Computed values

compound	space group	system	method	remark	substitution energy [eV]
L21 AlCo$_{2}$Ti	-	Ru-on-Ti substitution (RuTi), site fraction 1/8	DFT (PBEsol)	-	2.3
Ga$_{2}$B$_{2}$P$_{3}$Sb	P1	Se-on-P substitution (SeP) (site 2 of 6), site fraction 1/12	MACE-MPA-0 (machine-learned potential)	-	0.2
InAuPd$_{2}$	P4/mmm	Zn-on-Au substitution (ZnAu), site fraction 1/8	DFT (PBEsol)	-	-0.3
chalcopyrite GaCuS$_{2}$	-	Na-on-Ga substitution (NaGa), site fraction 1/8	PET-OMat-S (machine-learned potential)	-	0.8
Ta3FeS6	P6322	Ru substituting for Fe, 1 in 4	optPBE-vdW	doubtful: it includes the strain energy of another functional's geometry	0.1
Cd$_{3}$AsI$_{3}$	Pm	Ge-on-As substitution (GeAs), site fraction 1/4	DFT (PBEsol)	doubtful	1.5
Ru3Ir	P63/mmc	Cu substituting for Ru, 1 in 18	DFT (r2SCAN)	-	0.9
ordered HfSe$_{1.75}$Te$_{0.25}$	P3m1	As-on-Se substitution (AsSe) (site 6 of 7), site fraction 1/21	r²SCAN+D3(BJ)	-	2.3